Task: estimate the r²SCAN result for a missing ruthenium atom in AlRu (space group #221) (remark: not checked against measurements; uses lower magnetic states in which it wasn't relaxed).
Answer: ΔVm 3.4 Å³, ν0 (Vineyard) 1.1 THz and imaginary mode frequency at the transition state (absolute value) 3.0 THz

Q: What does r²SCAN give for the zirconium self-interstitial in ZrAl3 (space group #221) (remark: not checked against measurements)?
A: The ΔVm is 0.6 Å³, the ν0 (Vineyard) is 31 THz and the imaginary mode frequency at the transition state (absolute value) is 2.9 THz.

Task: estimate the r²SCAN result for the silicon self-interstitial in IrSi (space group #62) (remark: not checked against measurements; the perfect crystal would probably distort at 0 K; a lower path may exist; the crystal distorts easily, so it may depend on the cell).
Answer: migration volume along a 6.6 Å³, effective attempt frequency ν* from the Vineyard formula, a direction 21 THz and magnitude of the imaginary frequency at the saddle point for migration along a 3.1 THz

Task: estimate the r²SCAN result for Al vacancy in Al3Ta (space group I4/mmm) (D022 structure) (remark: not checked against measurements).
Answer: migration volume in the basal plane 2.1 Å³, ν* (Vineyard), ⊥ c 17 THz and magnitude of the imaginary frequency at the saddle point for basal-plane migration 3.8 THz